Calculated properties

Compound; Space group; System; Functional; Result
Y2Sc2Ge2N; I4/mmm; neutral C interstitial, 35-atom cell; r2SCAN; electronic density of states near the Fermi level (within about 0.4 eV) 0.476 states/eV per atom
LaAu₂ZnGa; I4̄m2; Ag-on-Au substitution (Ag_Au), 1 in 10; HSE06; electronic density of states near the Fermi level (within about 0.4 eV) 0.510 states/eV per atom
hexagonal dipalladium silicide; -; Al-on-Pd substitution (Al_Pd) (11-fold site), 2.78% Al; r2SCAN; "lattice parameter a 6.516 Å; c-axis length 3.455 Å; mean distance between the dopant and its 11 nearest neighbours 2.737 Å; relative variation of the volume per atom 0.206 %"
Ta₈BP₃; P422; -; r2SCAN; calculated band-gap energy 0.00 eV